{"formula": "LiMoO2", "sg": "P-1", "case": "no spin", "xc": "r²SCAN+U", "density [g cm⁻³]": 6.07}
{"formula": "NiFe2O4", "sg": "R3m", "xc": "r²SCAN+U", "density [g cm⁻³]": 5.25, "decomposition energy (negative if stable) [meV/atom]": 66, "expt.": "NiFe2O4 (spinel, Fd-3m): density 5.38 g/cm³ (X-ray density)"}
{"formula": "MgNi2F6", "sg": "P42/mnm", "xc": "DFT (r2SCAN)", "density [g cm⁻³]": 4.29, "decomposition energy (negative if stable) [meV/atom]": 4, "cohesive energy [eV atom⁻¹]": 4.59}
{"formula": "FeMoO₃", "sg": "R3c, rhombohedral", "xc": "r²SCAN+U", "formation energy per atom [eV atom⁻¹]": -1.80}